Computed values

Compound  Symmetry  System  Theory  Remark  Result
PtPdV6  Pm-3  -  MACE-MPA-0 (machine-learned potential)  -  Voigt–Reuss–Hill shear modulus 74.65 GPa; modulus of elasticity (Hill average) 196.5 GPa; C11 289.9 GPa; C12 122.3 GPa; C44 69.09 GPa; Hill-averaged Poisson ratio 0.316
PtLuLiGe  F-43m  -  MACE-MPA-0 (machine-learned potential)  -  lowest q = 0 optical phonon frequency ν_opt (minus sign if imaginary) 126.9 cm-1
thiospinel Rh2CuS4  -  -  MACE-MPA-0 (machine-learned potential)  -  formation energy from the elements -0.45 eV per atom
As4SO7  P-1  -  MACE-MPA-0+D3(BJ) (machine-learned potential)  -  mean atomic volume 17.2 Å³/atom
HNiSe2  Pmn2_1  -  HSE06  doubtful: it includes the strain energy of another functional's geometry  formation energy from the elements -0.23 eV per atom
In3Pd2Gd  P6/mmm  -  SevenNet-l3i5 (machine-learned potential)  -  formation energy from the elements -0.53 eV per atom
BiMgKBr6  P312  P = 3 GPa  SCAN0  -  calculated band-gap energy 5.11 eV
SnNi5  P-62m  -  PET-OMat-S (machine-learned potential)  without LO-TO splitting  highest-frequency Γ mode without LO–TO splitting 268 cm-1